{"compound": "Y2AlGe2", "space_group": "Immm", "method": "r²SCAN", "bulk modulus [GPa]": 85}
{"compound": "Sn₂OF₂", "space_group": "P2₁/m, no. 11", "method": "r2SCAN+rVV10", "mean Bader charge (Sn) [e]": 1.46, "mean Bader charge (O) [e]": -1.32, "mean Bader charge (F) [e]": -0.80}
{"compound": "Sc2HfPt3Ge3", "space_group": "Amm2", "method": "r²SCAN", "electrons per atom (filled shells, Sc 3d)": 1.9, "band centre from the Fermi level (filled shells, Sc 3d) [eV]": -2.49, "electrons per atom (filled shells, Hf 5d)": 3.1, "band centre from the Fermi level (filled shells, Hf 5d) [eV]": -2.86, "electrons per atom (filled shells, Pt 5d)": 9.0, "band centre from the Fermi level (filled shells, Pt 5d) [eV]": -4.09}
{"compound": "Zr₂TiIn intermetallic", "space_group": "C2/m, no. 12", "method": "r²SCAN", "quadrupole coupling size (Ti) [MHz]": 10.1, "highest NQR line (Ti) [MHz]": 2.09, "field gradient Vzz (In) [×10²¹ V/m²]": -1.45, "field gradient's asymmetry (In)": 0.21, "quadrupole coupling size (In) [MHz]": 27.0, "highest NQR line (In) [MHz]": 4.49}
{"compound": "La₂Pt₄Zn₃Sn intermetallic", "space_group": "P-4m2, no. 115", "method": "r²SCAN", "absorption of a small sphere in water (400 to 700 nm) [μm²/μm³]": 21, "absorption of a small sphere in water (700 to 1350 nm) [μm²/μm³]": 5.5}
{"compound": "ZrRhSn intermetallic", "space_group": "P-62m, no. 189", "method": "r²SCAN", "permittivity at 633 nm (ε1)": 16, "permittivity at 633 nm (ε2)": 23}
{"compound": "PdTl₂I₂Cl₄", "space_group": "C2/m, no. 12", "method": "r2SCAN+rVV10", "formation energy [eV per atom]": -0.80}
{"compound": "Mg2Pd2Sn", "space_group": "P4/mbm", "method": "r²SCAN", "elastic constant (C11) [GPa]": 144, "elastic constant (C12) [GPa]": 76.6, "elastic constant (C13) [GPa]": 77.7, "elastic constant (C33) [GPa]": 91.4, "elastic constant (C44) [GPa]": 51.2, "elastic constant (C66) [GPa]": 27.3}
{"compound": "lutetium hafnate", "space_group": "C2/m, no. 12", "method": "r²SCAN", "elastic constant (C46) [GPa]": 19.2}
{"compound": "Y2Zn12Al5", "space_group": "R-3m", "method": "r²SCAN", "electrons per atom (filled shells, Y 4d)": 2.8, "band centre from the Fermi level (filled shells, Y 4d) [eV]": -2.57, "electrons per atom (filled shells, Zn 3d)": 9.9, "band centre from the Fermi level (filled shells, Zn 3d) [eV]": -8.20, "electrons per atom (filled shells, Al 3p)": 3.0, "band centre from the Fermi level (filled shells, Al 3p) [eV]": -4.62}
{"compound": "thallium rhodium bromide Tl₂RhBr₆", "space_group": "Fm-3m, no. 225", "method": "r2SCAN+rVV10", "interband ε2 (3 eV)": 5.7, "interband ε2 (5 eV)": 9.2}
{"compound": "LaPdPtGa intermetallic", "space_group": "P-3m1, no. 164", "method": "r²SCAN", "states at the Fermi level [per eV per atom]": 0.46}
{"compound": "NpPd₅Al₂ intermetallic", "space_group": "I4/mmm, no. 139", "method": "r²SCAN", "states at Fermi level with spin-orbit coupling [per eV per atom]": 0.39}
{"compound": "Sr₂MgPd₃Zn₄ intermetallic", "space_group": "P-4m2, no. 115", "method": "r²SCAN", "states at the Fermi level per eV per atom of its element (Sr 4d)": 0.56, "states at the Fermi level per eV per atom of its element (Pd 4d)": 0.17, "states at the Fermi level per eV per atom of its element (Zn 3d)": 0.007}
{"compound": "PdCu₂ intermetallic", "space_group": "C2/m, no. 12", "method": "r²SCAN", "colour CIELAB (L*)": 83, "colour CIELAB (a*)": 1, "colour CIELAB (b*)": 5, "colour CIELAB (C*)": 6}
{"compound": "cesium rubidium gadolinium telluride CsRbGd₂Te₄", "space_group": "P-6m2, no. 187", "method": "r2SCAN+rVV10", "Curie Weiss temperature [K]": -8.5}
{"compound": "ScZrW₄ intermetallic", "space_group": "F-43m, no. 216", "method": "r²SCAN", "absorption of a small sphere in water (400 to 700 nm) [μm²/μm³]": 10, "absorption of a small sphere in water (700 to 1350 nm) [μm²/μm³]": 4.1}
{"compound": "C₂₃H₁₄N₂", "space_group": "P2₁, no. 4", "method": "r2SCAN+rVV10", "energy above hull [meV/atom]": 184, "cohesive energy [eV/atom]": 5.59, "density [g/cm³]": 1.46}
{"compound": "sodium cadmium iridium oxide Na₃Cd₂IrO₆", "space_group": "C2/m, no. 12", "system": "Ir-193 Moessbauer spectrometry", "method": "r²SCAN", "isomer shift against Ir metal (Ir) [mm/s]": -0.09}
{"compound": "ZrNbRu2Si2", "space_group": "Pm", "method": "r²SCAN", "states at the Fermi level [per eV per atom]": 0.54}
{"compound": "calcium lanthanum selenide Ca₂LaSe₃", "space_group": "Immm, no. 71", "method": "r2SCAN+rVV10", "colour CIELAB (L*)": 35, "colour CIELAB (a*)": 5, "colour CIELAB (b*)": -13, "colour CIELAB (C*)": 14}
{"compound": "tin tantalum niobium oxide SnTaNbO₆", "space_group": "P-31c, no. 163", "method": "r²SCAN", "mean Bader charge (Sn) [e]": 1.63, "mean Bader charge (Ta) [e]": 2.99, "mean Bader charge (Nb) [e]": 2.85, "mean Bader charge (O) [e]": -1.24}
{"compound": "V₃TeCl₇", "space_group": "P3m1, no. 156", "method": "r2SCAN+U+rVV10", "electrons per atom (filled shells, V 3d)": 3.5, "band centre from the valence band top (filled shells, V 3d) [eV]": -1.98, "electrons per atom (filled shells, Te 5s)": 1.9, "band centre from the valence band top (filled shells, Te 5s) [eV]": -10.00, "electrons per atom (filled shells, Te 5p)": 4.3, "band centre from the valence band top (filled shells, Te 5p) [eV]": -1.24}
{"compound": "cobalt manganese germanide Co₂MnGe", "space_group": "Fm-3m, no. 225", "method": "r²SCAN", "interband ε2 (3 eV)": 26, "interband ε2 (5 eV)": 6.9}